DFT results

Within RPBE//rev-vdW-DF2, the reaction of adsorbed BH3 with adsorbed Cl to give adsorbed BH2 and adsorbed HCl on Mo(110) pre-covered with 8.9 Cl atoms per nm² (slab area 1.12 × 10⁻¹⁴ cm² per cell) (remark: not checked against measurements; the layer rearranges into a higher form than its reference, and a lower one may exist) is found to have a ΔE_rxn (species adsorbed separately) of -0.41 eV.

Within optB88-vdW//rev-vdW-DF2, the reaction cyclo[C(C(C)(CH3))CHCHC(CH2)CHCH]* → cyclo[C(C(C)(CH3))CHCC(CH2)CHCH]* + H* on Ru(0001) (remark: not checked against measurements) is found to have a ΔE_rxn (species adsorbed separately) of 0.43 eV.